Calculated properties

Within transition-state theory on optB88-vdW//r2SCAN+rVV10, tetrakis(dimethylamido)hafnium adsorbed on a full inhibitor layer of butyltrihydroxysilane (bound by Si(nBu)(OH)3 + H* → SiC4H11O2* + H2O; 2.8 per nm²) on amorphous SiO2 with 4.1 OH per nm² (1.45 nm² cell) (remark: not checked against measurements; one patch of a glass that a learned potential made; the slab has a lower form; with estimated vibrations) is found to have an Arrhenius activation energy of molecular desorption at 250 °C of 1.53 eV, a 150 °C rate constant for desorption as the intact molecule, as log10(k/s⁻¹) of 4.0, a 250 °C rate constant for desorption as the intact molecule, as log10(k/s⁻¹) of 7.5 and a 350 °C rate constant for desorption as the intact molecule, as log10(k/s⁻¹) of 9.9.
TiCl4 adsorbed on a full inhibitor layer of aniline (bound by aniline + OH* → C6H6N* + H2O; 2.7 per nm²), less one molecule per cell, on amorphous TiO₂ surface bearing 4.1 OH groups per nm² (surface cell area 1.46 nm²) was studied in transition-state theory on r2SCAN+rVV10 (remark: not checked against measurements; one patch of a glass that a learned potential made; with estimated vibrations), where its Arrhenius activation energy of molecular desorption at 250 °C equals 1.97 eV, its log10(A_des / s⁻¹) for molecular desorption at 250 °C equals 16.9, its 150 °C rate constant for desorption as the intact molecule, as log10(k/s⁻¹) equals -6.7, its 250 °C rate constant for desorption as the intact molecule, as log10(k/s⁻¹) equals -2.1 and its 350 °C rate constant for desorption as the intact molecule, as log10(k/s⁻¹) equals 0.9.